{"formula": "Nb₃V₃Fe₂", "sg": "Fmmm, No. 69", "case": "Fmmm order with 50% unlike pairs", "xc": "RPA@r2SCAN", "energy relative to the Fmmm ordering with 75% unlike pairs [meV atom⁻¹]": -13.29}